Relaxed structures from a DFT study of P on Se's site in Ge4SeS3 (P-1)

They can include metastable forms and reference structures, such as a clean host or a free molecule. Learned potentials proposed many of the starting structures, and made any amorphous part.

A periodic cell (Ge32PS24Se7, charge +1), relaxed in r2SCAN+rVV10:
64
Lattice="2.3529 -11.3034 -0.0003 -11.5463 -0.0593 -0.0006 -3.515 2.8268 -10.6645" pbc="T T T"
Ge -12.399 -7.359 -9.554
Ge -6.962 -7.332 -9.624
Ge -10.189 -4.612 -9.369
Ge -13.734 -1.835 -9.39
Ge -7.972 -1.744 -9.396
Ge -11.519 0.984 -9.423
Ge -4.463 -4.702 -9.326
Ge -5.611 0.892 -9.277
S -9.329 -7.868 -9.15
S -12.608 -4.989 -9.148
S -6.902 -4.931 -9.13
S -4.559 -2.295 -9.081
S -10.33 -2.231 -9.06
S -13.887 0.596 -9.087
S -8.038 0.682 -9.063
S -3.119 -7.998 -8.636
P -1.432 -7.841 -7.277
S -10.955 0.582 -7.059
Se -6.629 -7.73 -7.011
S -9.653 -5.113 -7.004
S -5.137 0.463 -6.958
S -3.925 -4.989 -6.912
Se -1.712 -2.151 -6.914
Se -7.467 -2.115 -6.915
Ge -9.313 -7.487 -6.772
Ge -1.508 -4.75 -6.753
Ge -2.9 1.229 -6.759
Ge -7.32 -4.621 -6.726
Ge -4.927 -1.905 -6.694
Ge -10.77 -1.8 -6.696
Ge -8.634 1.044 -6.723
Ge -4.079 -7.245 -6.168
Ge -9.925 -9.548 -3.998
Ge -7.738 -6.776 -3.969
Ge -11.118 -3.871 -3.982
Ge -5.306 -3.824 -3.962
Ge -8.881 -1.092 -3.971
Ge -3.073 -1.108 -3.967
Ge -4.139 -9.54 -3.921
Ge -1.941 -6.74 -3.925
Se -10.996 -6.42 -3.804
Se -12.115 -0.767 -3.765
S -7.534 -9.172 -3.696
S -1.76 -9.151 -3.693
Se -5.234 -6.362 -3.722
S -8.738 -3.497 -3.689
Se -6.355 -0.736 -3.733
S -2.931 -3.505 -3.637
S 1.142 -9.141 -1.613
S -8.124 -6.32 -1.645
S -2.292 -6.326 -1.573
S -5.81 -3.507 -1.599
S -0.021 -3.49 -1.609
S -9.266 -0.664 -1.597
S -3.467 -0.66 -1.584
S -4.578 -9.179 -1.532
Ge -1.235 -9.552 -1.357
Ge -7.024 -9.556 -1.348
Ge -10.495 -6.78 -1.297
Ge -8.216 -3.892 -1.339
Ge -2.396 -3.882 -1.285
Ge -11.65 -1.122 -1.261
Ge -4.635 -6.767 -1.164
Ge -5.844 -1.101 -1.244

A periodic cell (Ge32PS24Se7, charge +1), relaxed in HSE06:
64
Lattice="2.3529 -11.3034 -0.0003 -11.5463 -0.0593 -0.0006 -3.515 2.8268 -10.6645" pbc="T T T"
Ge -1.216 -7.257 -9.642
Ge -6.719 -7.461 -9.406
Ge -10.368 -4.576 -9.367
Ge -2.152 -2.284 -9.434
Ge -7.992 -1.798 -9.427
Ge -4.583 -4.717 -9.328
Ge -5.624 0.999 -9.287
Ge -11.557 1.116 -9.26
S -3.454 -7.87 -9.103
S -9.05 -7.836 -9.087
S -6.947 -5.07 -9.056
S -12.845 -4.813 -9.062
S -4.516 -2.321 -9.08
S -10.363 -2.188 -9.072
S -8.03 0.603 -9.057
S -13.888 1.385 -8.627
P -11.897 -8.169 -7.449
S -9.885 -5.057 -7.042
S -4.051 -5.018 -6.973
S -10.881 0.642 -6.98
Se -6.225 -7.842 -6.922
Se -7.48 -2.212 -6.947
Se -1.744 -2.039 -6.902
S -5.267 0.597 -6.903
Ge -9.616 -7.463 -6.771
Ge -3.751 -7.415 -6.731
Ge -7.489 -4.734 -6.704
Ge -10.754 -1.762 -6.704
Ge -4.973 -1.826 -6.692
Ge -8.499 0.934 -6.689
Ge -1.703 -4.566 -6.648
Ge -3.092 1.21 -6.084
Ge -9.876 -9.543 -3.99
Ge -4.236 -9.547 -3.987
Ge -7.678 -6.81 -3.98
Ge -11.072 -3.872 -3.961
Ge -5.314 -3.887 -3.964
Ge -8.846 -1.162 -3.963
Ge -1.98 -6.672 -3.927
Ge -3.1 -1.115 -3.942
Se -10.98 -6.415 -3.778
Se -12.143 -0.756 -3.784
S -7.527 -9.211 -3.666
S -1.839 -9.112 -3.738
Se -5.161 -6.414 -3.735
S -8.701 -3.556 -3.675
S -2.933 -3.509 -3.666
Se -6.353 -0.757 -3.702
S -4.598 -9.202 -1.628
S 1.118 -9.129 -1.627
S -8.095 -6.375 -1.613
S -2.308 -6.322 -1.572
S -5.773 -3.553 -1.61
S -0.007 -3.477 -1.598
S -9.273 -0.722 -1.599
S -3.485 -0.661 -1.598
Ge -1.27 -9.557 -1.351
Ge -6.995 -9.607 -1.319
Ge -10.454 -6.783 -1.341
Ge -8.18 -3.939 -1.319
Ge -2.389 -3.899 -1.31
Ge -11.639 -1.123 -1.319
Ge -4.686 -6.789 -1.25
Ge -5.846 -1.144 -1.224

A periodic cell (Ge32PS24Se7, net moment 1 μB), relaxed in HSE06:
64
Lattice="2.3529 -11.3034 -0.0003 -11.5463 -0.0593 -0.0006 -3.515 2.8268 -10.6645" pbc="T T T"
Ge -6.866 -7.449 -9.367
Ge -1.072 -7.404 -9.359
Ge -10.278 -4.636 -9.381
Ge -8.029 -1.793 -9.416
Ge -2.233 -1.744 -9.364
Ge -5.687 1 -9.378
Ge -4.514 -4.629 -9.349
Ge -11.478 1.027 -9.324
S -3.408 -7.875 -9.116
S -12.675 -5.067 -9.126
S -10.4 -2.222 -9.084
S -8.073 0.624 -9.078
S -9.218 -7.878 -8.989
S -6.897 -5.038 -9.032
S -4.605 -2.218 -9.044
S -13.846 0.606 -9.007
P -0.603 -7.765 -7.06
S -3.903 -5.089 -7.015
S -9.808 -5.007 -7.029
S -10.912 0.603 -7.003
S -5.195 0.647 -7.037
Se -6.263 -7.828 -6.918
Se -7.525 -2.162 -6.928
Se -1.727 -2.179 -6.905
Ge -3.718 -7.47 -6.761
Ge -1.54 -4.738 -6.762
Ge -7.441 -4.689 -6.684
Ge -10.778 -1.799 -6.712
Ge -5.019 -1.741 -6.694
Ge -8.539 0.959 -6.712
Ge -2.841 1.14 -6.667
Ge -9.784 -7.408 -6.635
Ge -9.931 -9.537 -3.988
Ge -4.169 -9.513 -3.982
Ge -1.951 -6.721 -3.951
Ge -8.856 -1.133 -3.975
Ge -3.085 -1.1 -3.969
Ge -7.711 -6.77 -3.946
Ge -11.096 -3.864 -3.948
Ge -5.308 -3.863 -3.95
Se -10.975 -6.402 -3.76
S -1.805 -9.123 -3.676
Se -5.191 -6.388 -3.733
Se -12.126 -0.753 -3.717
Se -6.35 -0.731 -3.737
S -7.575 -9.163 -3.615
S -8.725 -3.526 -3.647
S -2.94 -3.501 -3.639
S -4.653 -9.175 -1.616
S 1.106 -9.128 -1.635
S -8.109 -6.345 -1.584
S -2.314 -6.316 -1.587
S -5.795 -3.528 -1.596
S -0.02 -3.484 -1.577
S -9.247 -0.698 -1.603
S -3.483 -0.653 -1.602
Ge -7.024 -9.605 -1.283
Ge -1.259 -9.542 -1.326
Ge -10.481 -6.783 -1.271
Ge -4.69 -6.757 -1.257
Ge -8.188 -3.924 -1.292
Ge -2.411 -3.893 -1.299
Ge -11.605 -1.121 -1.234
Ge -5.844 -1.108 -1.241

A periodic cell (Ge32PS24Se7, charge -1), relaxed in HSE06:
64
Lattice="2.3529 -11.3034 -0.0003 -11.5463 -0.0593 -0.0006 -3.515 2.8268 -10.6645" pbc="T T T"
Ge -6.881 -7.436 -9.397
Ge -10.289 -4.649 -9.37
Ge -4.58 -4.57 -9.44
Ge -8.039 -1.78 -9.438
Ge -2.261 -1.741 -9.392
Ge -5.696 1.036 -9.365
Ge -11.485 1.015 -9.35
Ge -1.044 -7.442 -9.241
S -3.433 -7.842 -9.088
S -12.682 -5.077 -9.088
S -6.948 -5.018 -9.057
S -10.406 -2.227 -9.081
S -4.633 -2.167 -9.054
S -8.089 0.636 -9.077
S -9.24 -7.882 -9.035
S -13.856 0.602 -9.024
S -3.99 -5.026 -7.074
S -9.8 -5.022 -7.016
S -10.923 0.592 -7.011
S -5.191 0.655 -7.009
Se -6.341 -7.811 -6.918
P -0.553 -7.809 -6.875
Se -7.536 -2.151 -6.94
Se -1.744 -2.157 -6.914
Ge -3.845 -7.409 -6.775
Ge -1.632 -4.675 -6.773
Ge -9.708 -7.436 -6.652
Ge -7.437 -4.678 -6.692
Ge -10.777 -1.808 -6.714
Ge -5.03 -1.732 -6.691
Ge -8.553 0.962 -6.712
Ge -2.821 1.075 -6.642
Ge -1.62 -6.975 -4.719
Ge -9.882 -9.557 -3.984
Ge -4.101 -9.521 -3.989
Ge -7.631 -6.771 -3.98
Ge -11.082 -3.901 -3.953
Ge -3.09 -1.124 -3.95
Ge -5.272 -3.889 -3.944
Ge -8.861 -1.124 -3.947
S -1.713 -9.278 -3.798
Se -10.831 -6.418 -3.826
S -7.516 -9.178 -3.658
Se -5.13 -6.395 -3.706
S -8.712 -3.513 -3.655
Se -12.119 -0.777 -3.725
Se -6.355 -0.75 -3.745
S -2.926 -3.511 -3.622
S -4.557 -9.192 -1.62
S 1.153 -9.143 -1.646
S -8.084 -6.343 -1.609
S -2.272 -6.33 -1.61
S -5.789 -3.524 -1.59
S 0.012 -3.533 -1.591
S -9.24 -0.696 -1.588
S -3.487 -0.644 -1.591
Ge -1.246 -9.502 -1.423
Ge -6.952 -9.575 -1.313
Ge -10.473 -6.793 -1.324
Ge -2.387 -4.003 -1.273
Ge -8.177 -3.937 -1.31
Ge -5.842 -1.104 -1.257
Ge -4.558 -6.755 -1.227
Ge -11.607 -1.17 -1.236

A periodic cell (Ge32PS24Se7, charge +1), relaxed in DD-RSH-CAM:
64
Lattice="2.3529 -11.3034 -0.0003 -11.5463 -0.0593 -0.0006 -3.515 2.8268 -10.6645" pbc="T T T"
Ge -1.216 -7.259 -9.655
Ge -6.72 -7.463 -9.415
Ge -10.368 -4.578 -9.372
Ge -2.152 -2.28 -9.448
Ge -7.994 -1.798 -9.437
Ge -4.583 -4.715 -9.333
Ge -5.618 0.996 -9.291
Ge -11.56 1.112 -9.265
S -3.455 -7.872 -9.107
S -9.053 -7.838 -9.09
S -6.949 -5.07 -9.059
S -12.848 -4.811 -9.07
S -4.518 -2.318 -9.086
S -10.365 -2.188 -9.076
S -8.029 0.604 -9.063
S -13.892 1.383 -8.624
P -0.356 -8.109 -7.45
S -9.888 -5.057 -7.04
S -4.052 -5.017 -6.972
S -10.879 0.642 -6.98
Se -6.224 -7.841 -6.923
Se -7.481 -2.211 -6.948
Se -1.746 -2.035 -6.902
S -5.268 0.595 -6.899
Ge -9.615 -7.464 -6.767
Ge -3.745 -7.415 -6.73
Ge -7.49 -4.736 -6.7
Ge -10.752 -1.764 -6.701
Ge -4.968 -1.828 -6.689
Ge -8.495 0.931 -6.687
Ge -1.701 -4.566 -6.647
Ge -3.093 1.212 -6.072
Ge -9.878 -9.54 -3.995
Ge -4.241 -9.546 -3.99
Ge -7.679 -6.81 -3.985
Ge -11.074 -3.871 -3.964
Ge -5.316 -3.886 -3.967
Ge -8.847 -1.162 -3.968
Ge -1.985 -6.668 -3.93
Ge -3.102 -1.113 -3.948
Se -10.978 -6.418 -3.779
Se -12.142 -0.757 -3.786
S -7.527 -9.212 -3.666
S -1.842 -9.11 -3.738
Se -5.157 -6.416 -3.733
S -8.701 -3.558 -3.677
S -2.933 -3.51 -3.668
Se -6.351 -0.759 -3.697
S -4.595 -9.203 -1.624
S 1.118 -9.129 -1.621
S -8.091 -6.376 -1.611
S -2.305 -6.321 -1.567
S -5.77 -3.555 -1.605
S -0.005 -3.477 -1.593
S -9.271 -0.724 -1.596
S -3.482 -0.659 -1.597
Ge -6.995 -9.607 -1.312
Ge -1.273 -9.554 -1.343
Ge -10.451 -6.783 -1.335
Ge -8.181 -3.937 -1.314
Ge -2.39 -3.896 -1.304
Ge -11.64 -1.121 -1.313
Ge -4.684 -6.789 -1.238
Ge -5.843 -1.144 -1.211

A periodic cell (Ge32PS24Se7, net moment 1 μB), relaxed in DD-RSH-CAM:
64
Lattice="2.3529 -11.3034 -0.0003 -11.5463 -0.0593 -0.0006 -3.515 2.8268 -10.6645" pbc="T T T"
Ge -6.866 -7.449 -9.378
Ge -1.063 -7.412 -9.369
Ge -10.281 -4.638 -9.389
Ge -4.51 -4.632 -9.354
Ge -8.031 -1.794 -9.427
Ge -2.234 -1.745 -9.374
Ge -5.686 1.001 -9.385
Ge -11.477 1.026 -9.331
S -3.408 -7.877 -9.114
S -12.676 -5.068 -9.128
S -10.403 -2.222 -9.088
S -8.074 0.625 -9.082
S -9.217 -7.878 -8.991
S -6.897 -5.037 -9.037
S -4.607 -2.22 -9.047
S -13.847 0.607 -9.012
P -0.612 -7.757 -7.053
S -3.9 -5.091 -7.014
S -9.808 -5.008 -7.031
S -10.911 0.603 -7.005
S -5.195 0.645 -7.039
Se -6.263 -7.826 -6.924
Se -7.527 -2.161 -6.93
Se -1.73 -2.176 -6.907
Ge -3.711 -7.473 -6.752
Ge -1.536 -4.74 -6.756
Ge -7.441 -4.691 -6.68
Ge -10.777 -1.8 -6.708
Ge -5.016 -1.743 -6.69
Ge -8.537 0.959 -6.709
Ge -2.841 1.145 -6.665
Ge -9.79 -7.41 -6.631
Ge -9.934 -9.535 -3.995
Ge -4.171 -9.512 -3.987
Ge -7.715 -6.767 -3.952
Ge -1.952 -6.72 -3.959
Ge -11.099 -3.863 -3.95
Ge -5.31 -3.862 -3.952
Ge -8.859 -1.131 -3.98
Ge -3.087 -1.098 -3.976
Se -10.972 -6.405 -3.759
S -1.805 -9.123 -3.673
Se -5.191 -6.39 -3.731
Se -12.124 -0.753 -3.714
Se -6.348 -0.732 -3.734
S -7.577 -9.16 -3.614
S -8.725 -3.525 -3.647
S -2.941 -3.499 -3.64
S -4.652 -9.176 -1.614
S 1.106 -9.13 -1.634
S -8.108 -6.345 -1.582
S -2.311 -6.316 -1.587
S -5.793 -3.529 -1.589
S -0.018 -3.486 -1.571
S -9.245 -0.696 -1.599
S -3.481 -0.652 -1.599
Ge -7.025 -9.602 -1.276
Ge -1.26 -9.541 -1.318
Ge -10.48 -6.783 -1.26
Ge -8.19 -3.923 -1.285
Ge -2.412 -3.892 -1.293
Ge -4.688 -6.758 -1.248
Ge -11.603 -1.121 -1.221
Ge -5.842 -1.108 -1.229

A periodic cell (Ge32PS24Se7, charge -1), relaxed in DD-RSH-CAM:
64
Lattice="2.3529 -11.3034 -0.0003 -11.5463 -0.0593 -0.0006 -3.515 2.8268 -10.6645" pbc="T T T"
Ge -6.881 -7.436 -9.407
Ge -10.287 -4.65 -9.377
Ge -4.579 -4.571 -9.448
Ge -8.041 -1.78 -9.449
Ge -2.262 -1.742 -9.401
Ge -11.484 1.014 -9.356
Ge -5.695 1.033 -9.372
Ge -1.045 -7.442 -9.255
S -3.435 -7.842 -9.092
S -12.683 -5.076 -9.095
S -6.95 -5.016 -9.062
S -10.409 -2.228 -9.085
S -4.636 -2.167 -9.057
S -8.09 0.638 -9.082
S -9.242 -7.881 -9.039
S -13.858 0.603 -9.029
S -3.99 -5.026 -7.073
S -9.799 -5.021 -7.016
S -10.923 0.592 -7.01
S -5.192 0.654 -7.009
Se -6.342 -7.809 -6.918
P -0.555 -7.807 -6.88
Se -1.745 -2.157 -6.913
Se -7.538 -2.15 -6.941
Ge -3.842 -7.41 -6.772
Ge -1.631 -4.678 -6.773
Ge -7.435 -4.679 -6.689
Ge -10.774 -1.809 -6.71
Ge -5.028 -1.735 -6.687
Ge -8.551 0.96 -6.709
Ge -9.705 -7.436 -6.649
Ge -2.821 1.073 -6.64
Ge -1.624 -6.97 -4.723
Ge -9.884 -9.556 -3.987
Ge -4.103 -9.519 -3.992
Ge -7.635 -6.77 -3.985
Ge -11.084 -3.899 -3.954
Ge -8.863 -1.123 -3.95
Ge -3.092 -1.122 -3.954
Ge -5.273 -3.887 -3.946
S -1.714 -9.277 -3.797
Se -10.83 -6.42 -3.823
S -7.517 -9.177 -3.659
Se -5.129 -6.398 -3.704
S -8.713 -3.513 -3.655
Se -12.117 -0.779 -3.724
Se -6.353 -0.752 -3.743
S -2.926 -3.511 -3.621
S -4.556 -9.194 -1.614
S 1.154 -9.145 -1.642
S -8.081 -6.343 -1.605
S -2.269 -6.33 -1.605
S -5.788 -3.525 -1.584
S 0.015 -3.534 -1.585
S -9.236 -0.696 -1.584
S -3.484 -0.643 -1.587
Ge -1.247 -9.501 -1.417
Ge -6.955 -9.573 -1.307
Ge -10.471 -6.793 -1.313
Ge -2.386 -4.001 -1.267
Ge -8.178 -3.936 -1.303
Ge -4.557 -6.757 -1.217
Ge -11.606 -1.168 -1.225
Ge -5.84 -1.103 -1.246
